DFT results

[PBE+D3(BJ)] CaH2O2 (space group No. 164), +0.75% biaxial strain parallel to (0001): hole mass (harmonic mean over directions) = 1.263 m_e, energy relative to the unstrained cell = 0.294 meV/atom, mean in-plane stress, positive in tension = 0.970 GPa
[r2SCAN] HfZr4O10 (space group R-3m): electron effective mass = 0.94 m_e
[PBE+D3(BJ)] TiZr2TaSe8 (space group C2/m): formation energy = -1.1 eV/atom
[LDA] TaSbO5 (space group No. 47): electron effective mass = 0.41 m_e
[MACE-MPA-0 (machine-learned potential)] Zn2Mg2SeTe3 (space group No. 6), +2% biaxial strain parallel to (001): energy relative to the unstrained cell = 5.870 meV/atom, mean in-plane stress, positive in tension = 1.500 GPa
[LDA] MgSrSe2 (space group No. 166): hole mass (harmonic mean over directions) = 0.333 m_e
[r2SCAN] cementite-type Ni3C: volume = 9 Å³/atom
[PBEsol] Ga3PAsSb (space group P3m1) (remark: doubtful): shear modulus (Hill average) = 36.82 GPa, Young's modulus (Hill average) = 92.94 GPa, elastic constant C11 = 116.5 GPa, elastic constant C12 = 43.53 GPa, elastic constant C13 = 32.58 GPa, elastic constant C33 = 136.0 GPa
[PBE] rocksalt CdS: formation energy = -0.5 eV/atom [measured: CdS (ZnS type): formation enthalpy -162 kJ/mol]
[PBE] Hf2VSe6, sheet, +0.5% biaxial strain in its plane: magnetic moment = 0.1 μB/atom
[PBEsol] wurtzite LiF (space group P63mc), -2% biaxial strain in the (0001) plane: lowest optical phonon at the zone centre (negative if imaginary) = 131.4 cm⁻¹, mean electronic relative permittivity = 1.911, long-wavelength refractive index (mean over directions) = 1.382, birefringence (extraordinary less ordinary index) = 0.005 [measured: unstrained LiF (Fm-3m): electronic permittivity 1.9 (table mostly at 300 K), refractive index 1.4 (approximate)]
[MS2] AlAg (space group R-3m): density of states within about 0.2 eV of the Fermi level = 0.353 states/eV per atom